Q: What does r2SCAN meta-GGA give for YAlTeO6 [P-31c]?
A: The lattice thermal conductivity along a at 300 K by the Boltzmann equation in r2SCAN is 12.59 W/(m K), the lattice thermal conductivity along b at 300 K by the Boltzmann equation in r2SCAN is 12.59 W/(m K), the lattice thermal conductivity along c at 300 K by the Boltzmann equation in r2SCAN is 9.87 W/(m K), the free path beyond which half of the heat is carried at 300 K by the Boltzmann equation in r2SCAN is 46.4 nm, the mean lattice thermal conductivity with one isotope of each element at 300 K by the Boltzmann equation in r2SCAN is 11.79 W/(m K) and the share of the heat-carrying phonons' scattering that is by four-phonon collisions at 300 K by the Boltzmann equation in r2SCAN is 2.5 %.

Q: What does r2SCAN meta-GGA give for brookite TiO2?
A: The calculated Kane energy of the transition across the least direct gap is 0.00 eV.

Q: What does r2SCAN meta-GGA give for RbPbIO6 [P6_322]?
A: The calculated Kane energy of the transition across the least direct gap is 0.02 eV.

Q: What does r2SCAN+rVV10 give for CaCu2Sn2 [C2/m]?
A: The spin polarisation of the current, negative for the minority spin is 0.00 %, the root-mean-square Fermi velocity is 8.02 10⁵ m/s, the lowest plasma frequency of any direction is 4.16 eV, the resistivity times mean free path is 15.1 10⁻¹⁶ Ω m², the resistivity times mean free path, along the best axis is 12.8 10⁻¹⁶ Ω m² and the resistivity times mean free path, along the worst axis is 20.7 10⁻¹⁶ Ω m².